First-principles data

Lu3Y2Pt2Pb in I-42m | DFT-r2SCAN (remark: the magnetic order is undecided) | highest magnetic moment on any atom 0.04 Bohr magnetons | saturation magnetisation μ_0M_s 0.02 T | magnitude of the spin polarization at the Fermi level 14 %
NpPd5Al2 in I4/mmm | the Hubbard-I limit (on PBEsol, with multiplets scaled as the lanthanides' are) | f-ion valence in the Hubbard-I approximation 3 | VB → f electron transfer energy in the Hubbard-I limit 3.6 eV
ScNi3 in R-3m | DFT-r2SCAN | volume per atom 12.9 Å³ per atom
Pd grown at 0.3 ML/s on Pd(100) held at 370 K | PBE barriers and bonds in kinetic Monte Carlo | log10 of the island density in cm⁻² 13.06 | share of the seed surface remaining bare after 1 ML of growth 14.2 %
PbZn4Sn3O12 in R3c | DFT-HSE06 | theoretical E_gap 2.49 eV
GaP, doped with 10^17 cm⁻³ C, grown at 950 °C with anion share 0 | HSE (33% exact exchange) defect calculations | thermal ionisation energy of the acceptor 0.0393 eV
CaHgO2 in R-3m | QSGW with the vertex | vertex-corrected QSGW band gap 5.26 eV | lowest direct QP bandgap (QSGW incl. vertex correction) 5.74 eV
F on strained Si(111) (ε = +2%) | DFT-PBEsol (remark: counted from the hydrogen-terminated face) | surface stress increment -0.348 N/m
SrAlSi in P63/mmc | DFT-PBEsol | volume per atom 24.1 Å³ per atom
RaNiSi in P4/nmm, (0 0 1) surface, no spin | DFT-r2SCAN | vacuum work function 2.51 eV
Mo4As in P4/nmm | a learned potential, on slabs that it relaxed and DFT didn't | weighted surface energy ⟨γ⟩ from the Wulff construction (slabs optimised with an ML potential, not with DFT) 1.32 J m-2 | area fraction of the dominant facet family in the Wulff shape (MLIP-relaxed slabs, no DFT relaxation) 64 % | flatness of the Wulff polyhedron based on surface slabs relaxed only with a machine-learned force field 3.35 | elongation of the Wulff polyhedron based on surface slabs relaxed by a machine-learned force field instead of DFT 1 | ECS sphericity from MLFF-relaxed slabs without DFT relaxation 0.72
PbInBr3 in Cmcm | DFT-HSE06 | theoretical min. direct gap 2.60 eV